HSE06 hybrid DFT gives Pb2ZrTiO6 (PZT 50/50) (#123) a calculated energy band gap of 2.89 eV.
AM05 gives SnGe6Pb (#156) (+2.25% biaxial strain in the (0001) plane) an electronic density of states near the Fermi level (within about 0.2 eV) of 0.104 states/eV per atom and a mean biaxial stress (tension positive) of 2.242 GPa.